Calculations on the reaction C-H* + RuO4 → C-(RuO4·H)* at a full inhibitor layer of (dimethylamino)dimethyl(octyl)silane (bound by SiMe2(nOct)(NMe2) + H* → SiC10H23* + C2H7N; 0.7 per nm²) on SiOCH, modeled as methylated amorphous SiO₂ with 2.8 Si-CH₃ and 1.4 OH per nm² (1.45 nm² cell, gas at 10 Pa) with transition-state theory on rev-vdW-DF2//r2SCAN+rVV10 (remark: not checked against measurements; an unconfirmed saddle; one patch of a glass that a learned potential made; the slab may have a lower form; with estimated vibrations) yield a log10(k/s⁻¹) from the adsorbed state at 250 °C of 1.7.
Calculations on the reaction Ru(tmm)(CO)3 → Ru(tmm)(CO)2* + CO (Ru(tmm)(CO)3 = tricarbonyl(trimethylenemethane)ruthenium) at a full inhibitor layer of acetic acid (bound by AcOH + OH* → C2H3O2* + H2O; 5.4 per nm²), less one molecule per cell, on amorphous Al₂O₃ with 7.2 OH per 100 Å² of surface (1.11 nm² cell, gas at 10 Pa) with transition-state theory on HSE06-D3(BJ)//r2SCAN+rVV10 (remark: not checked against measurements; from a constrained structure, not a true saddle; one patch of a glass that a learned potential made; the reference layer relaxed to a lower form; the slab has a lower form; with estimated vibrations) yield a log10(k/s⁻¹) from the adsorbed state at 250 °C of -19.3.
With transition-state theory on optB88-vdW//r2SCAN+rVV10, we obtain for the reaction N-[C4H8O]* + RuCp2 → N-Ru(C5H5)* + [C4H8O]C5H5* (RuCp2 = bis(cyclopentadienyl)ruthenium) at a full inhibitor layer of butanal (bound by butanal → C4H8O*; 0.9 per nm²) on NH₂/NH-terminated amorphous Si₃N₄ (4.3 NH₂/nm², 4.3 NH/nm²) (1.16 nm² cell, gas at 10 Pa) (remark: not checked against measurements; a higher saddle may lie on the way; from a constrained structure, not a true saddle; its edge-sharing tetrahedra may be unusually reactive; one patch of a glass that a learned potential made; the slab has a lower form; with estimated vibrations) a log10(k/s⁻¹) from the adsorbed state at 250 °C of -23.2.
Calculations on the reaction Hf(NMe2)4 → Hf(NMe2)3* + NMe2* (Hf(NMe2)4 = tetrakis(dimethylamido)hafnium) at a full inhibitor layer of butylphosphonic acid (bound by BuPO3H2 + OH* → PC4H10O3* + H2O; 5.6 per nm²) on OH-covered Cu₂O(100) (5.6 bridging OH per nm²), a model for native Cu oxide (1.43 nm² cell, gas at 10 Pa) with transition-state theory on rev-vdW-DF2//r2SCAN+rVV10 (remark: not checked against measurements; a surface atom is drawn up, over an unknown barrier; an inhibitor lifts off the surface, over an unknown barrier; from a constrained structure, not a true saddle; includes a rearrangement of the surface; its electronic state is in doubt; with estimated vibrations) yield a log10(k/s⁻¹) from the adsorbed state at 250 °C of -46.5.